1. CNS2F5 (No. 2): r2SCAN+rVV10 ρ_calc 2.37 g/cc, decomposition energy ΔEd (compound minus competing phases) 324 meV/atom, crystal binding energy relative to isolated atoms 3.63 eV atom⁻¹
2. Ag7Mo4O16 (R-3m): r²SCAN (remark: the magnetic order is undecided) highest magnetic moment on any atom 0.09 Bohr magnetons, saturation magnetization 0.03 T, magnitude of the spin polarisation of the Fermi-level density of states 67 %, energy by which FM order is favored over the best competing order 1 meV per magnetic atom